Simulation summary

With DFT-HSE06, we obtain for a near-interface Ga dangling bond (three N neighbours) with an extra Cl, Si3N4 on polar-face Al0.25Ga0.75N (Al0.25Ga0.75N side of interface 1 with Si3N4 (Al0.25Ga0.75N(0001), metal polarity), distance 0.6 Å) (remark: one site in one model; the site was built around H, so may be tight; a lower structure may be missing; the passivant also bonds to other atoms; not checked against measurements) a passivation reaction energy (negative if exothermic) exchanging atoms with Cl2 molecules (Fermi level at mid-gap of Al0.25Ga0.75N) of -1.13 eV and a passivation reaction energy (negative if exothermic) from HCl, releasing 1/2 H2 (Fermi level at mid-gap of Al0.25Ga0.75N) of -0.15 eV. With DFT-HSE06, we obtain for an In dangling bond (backed by two As and two O) with added Cl near the interface of Al2O3 on In-terminated InAs(001) (1.0 Å into InAs from interface 1 (cation-terminated top (001) face of InAs, in contact with Al2O3)) (remark: one site in one model; the site was built around H, so may be tight; a lower structure may be missing; the passivant also bonds to other atoms; includes a wider rearrangement of the stack; not checked against measurements) a passivation reaction energy (negative if exothermic) exchanging atoms with Cl2 molecules (Fermi level at mid-gap of InAs) of 0.17 eV and a passivation reaction energy (negative if exothermic) from HCl, releasing 1/2 H2 (Fermi level at mid-gap of InAs) of 1.15 eV.